With r²SCAN+rVV10, we obtain for monoclinic lead tin chloride PbSnCl4 (P2/m) a heat of formation of -1.2 eV/atom.
With GGA-PBEsol, we obtain for tetragonal potassium silver iodide KAgI2 (I4/mcm) a heat of formation of -0.8 eV/atom.
Calculations on rhombohedral rubidium calcium fluoride Rb4CaF6 (R-3c) with r²SCAN yield a heat of formation of -3.2 eV/atom.
With DFT-LDA, we obtain for LiYMo3O8 (P3m1) a heat of formation of -2.7 eV/atom.
With optB86b-vdW, we obtain for MgAl2As2Se2S2 (P-3m1) a heat of formation of -0.9 eV/atom.
Calculations on cubic cesium scandium gallium bromide Cs2ScGaBr6 (Fm-3m) with r²SCAN+rVV10 yield a heat of formation of -1.8 eV/atom.
Calculations on hexagonal Li4(BH4)Cl3 (P6_3cm) with r²SCAN yield a heat of formation of -1.2 eV/atom.
Calculations on monoclinic strontium thallium arsenide Sr3TlAs3 (Cm) with r²SCAN yield a heat of formation of -1.0 eV/atom.